{"compound": "monoclinic HfO2", "space_group": "P21/c", "system": "Mg on Hf's site next to interstitial Li, charge 0, spin 1/2, about C1 symmetry, nucleus: Hf with 7 O at 2.03 to 2.23 Å, 2.18 Å from the atom with the most spin", "method": "DD-PBE0 on HSE06 geometries", "remark": "this charge is never the stable one; the isotropic part lacks core polarization", "isotropic ¹⁷⁷Hf hyperfine coupling a [MHz]": -16.8, "axial ¹⁷⁷Hf hyperfine coupling b (A∥ = a + 2b) [MHz]": -0.72}